With r²SCAN, we obtain for Pd8AgZn2 in C2/m a CIE L* of 83, a CIELAB red-green coordinate a* of 1, a yellowness (b*) of 5 and a CIE 1976 a,b chroma of 5.

Calculations on CaLa2Zn4Si4 in Immm with r²SCAN yield a CIE L* of 77, a CIELAB red-green coordinate a* of -2, a yellowness (b*) of 1 and a CIE 1976 a,b chroma of 2.

With r²SCAN, we obtain for Y2Pd9Sb in P4/mmm a CIE L* of 77, a CIELAB red-green coordinate a* of -1, a yellowness (b*) of -1 and a CIE 1976 a,b chroma of 1.

With r²SCAN, we obtain for SrCa3Zn4 in P4/mmm a CIE L* of 80, a CIELAB red-green coordinate a* of -5, a yellowness (b*) of -1 and a CIE 1976 a,b chroma of 5.

With r²SCAN+rVV10, we obtain for Ca4Pt in Cmce a CIE L* of 85, a CIELAB red-green coordinate a* of 0.00, a yellowness (b*) of 6 and a CIE 1976 a,b chroma of 6.

With r²SCAN, we obtain for MgSc2S3 in Pnma a CIE L* of 62, a CIELAB red-green coordinate a* of 17, a yellowness (b*) of 61 and a CIE 1976 a,b chroma of 63.

Calculations on Fe4CoGa in P4/mmm with r²SCAN yield a CIE L* of 79, a CIELAB red-green coordinate a* of -1, a yellowness (b*) of 3 and a CIE 1976 a,b chroma of 3.

Calculations on SrLaNi2Sb2 in P-3m1 with r²SCAN yield a CIE L* of 66, a CIELAB red-green coordinate a* of 13, a yellowness (b*) of 7 and a CIE 1976 a,b chroma of 15.